Q: What does HSE12s give for FeGaGe in Fddd, No. 70?
A: The electronic DOS in a window of about ±0.4 eV centered on the Fermi energy is 0.343 states/eV per atom, the spin polarization near the Fermi level is -13.33 % and the maximum local spin moment is 2.792 Bohr magnetons.

Q: What does r²SCAN give for an ordered CaSe0.8Te0.2(001) slab in I4/m, No. 87 (11.9 Å film)?
A: The surface energy is 0.4 J m⁻².